Simulation summary

With GGA-PBEsol, we obtain for Bi2Sr2Ba (P-3m1) (at the lattice parameters of BaSr2Sb2) (remark: without LO-TO splitting) a highest optical phonon frequency at Γ of 127 1/cm.
Calculations on NiAl5 (P-3m1) with GGA-PBEsol (remark: without LO-TO splitting) yield a highest optical phonon frequency at Γ of 340 1/cm.